DFT results

Q: What does PBEsol on HSE06 geometries give for Pd incorporated on the Si sublattice in beta-silicon nitride (charge 0, spin 1, about C1 symmetry, nucleus: Si with 4 N at 1.69 to 1.74 Å, 3.1 Å from the atom with the most spin) (remark: the ground state is unsure)?
A: The net spin on the atom (in its Voronoi cell) is 0.009 electrons.

Task: estimate the DFT-HSE06 result for F_O in amorphous In-Ga oxide (In:Ga = 3:1) (at an O site originally bonded to Ga at 1.93 Å, Ga at 1.93 Å, In at 2.13 Å) (remark: a learned potential made the glass; not checked against measurements; one site in one model).
Answer: Fermi level, counted upwards from the conduction band minimum, at which the ion takes two electrons and parts into a neutral O vacancy and a distant ion (charge +1) 0.80 eV

Task: estimate the DFT-r2SCAN result for an In atom (with a share of the trapped electrons; neighbours O at 2.10, 2.20 and 2.21 Å; nearest metal In at 2.86 Å; 1.7 Å from the defect) at an O vacancy with one H 3.1 Å away (charge -1; as H on metal; the missing O was bonded to 1 In, 1 Ga and 2 Zn; the metals nearest to the vacant site are In at 1.7 Å, In at 2.1 Å, Zn at 2.2 Å, Ga at 2.7 Å and Zn at 3.2 Å) in In-Ga-Zn oxide (amorphous, 1:1:2 metal atomic ratio) (remark: not checked against measurements; a learned potential made the glass; metals trap two of the electrons, and in HSE06 such forms are almost never as stable as charge +1; includes a lasting rearrangement of the glass; without the cell's charged background, about 0.2 eV higher per unit of positive charge; with the core hole its sign may differ).
Answer: initial-state In 1s binding-energy shift (relative to its element's mean in the defect-free film) 0.35 eV and initial-state In 1s binding-energy shift (relative to the same atom without the defect) 0.24 eV

Task: estimate the DFT-r2SCAN result for a Ga atom (bonded to 4 O at 1.82 to 1.88 Å) (the 2nd highest in coupling of 3 such) in In-Ga-Zn oxide (amorphous, 1:4:1 metal atomic ratio) (defect-free, quenched sample 6) (remark: such values missed their lab check; a learned potential made the glass; the sign means little, as η is near 1).
Answer: quadrupole coupling C_Q of ⁷¹Ga 11.8 MHz and field-gradient asymmetry η 0.92